DFT results

Calculations on an O atom (bonded to 1 Ga and 3 Zn; 2.08 Å from the defect) at interstitial H (charge -1; as a hydroxyl; nearest metals Ga at 2.4 Å, Ga at 2.5 Å, Zn at 2.5 Å, Ga at 2.8 Å and In at 2.8 Å) in amorphous phase of InGaZnO$_{4}$ (3 K/ps quench) with DFT (r2SCAN) (remark: such values missed their lab check; a learned potential made the glass; the structure isn't a minimum in HSE06; metals trap two of the electrons, and in HSE06 such forms are almost never as stable as charge +1; includes a lasting rearrangement of the glass) yield an oxygen-17 quadrupolar coupling C_Q of -2.54 MHz and a η (EFG) of 0.64.